Simulation summary

Q: What does transition-state theory on ωB97M-V//r2SCAN+rVV10 give for the reaction O-H* + MoF6 → O-MoF5* + HF (with that O pulled off the surface) on hydroxylated m-HfO₂(1̄11) (2.3 terminal OH/nm², 2.3 bridging OH/nm²) (1.31 nm² periodic slab, gas held at 10 Pa) (remark: r2SCAN+rVV10 missed its lab check on sticking probabilities; a lower path may exist; includes a rearrangement of the surface; the adsorbed and transition states count from slightly different forms of the surface; the adsorbed molecule has a nearly broken bond; with estimated vibrations)?
A: The log10(net TOF / s⁻¹) at 150 °C, without competing reactions is 4.2, the log10(net TOF / s⁻¹) at 250 °C, without competing reactions is 4.2, the log10(net TOF / s⁻¹) at 350 °C, without competing reactions is 4.2 and the log10(net TOF / s⁻¹) at 450 °C, without competing reactions is 4.1.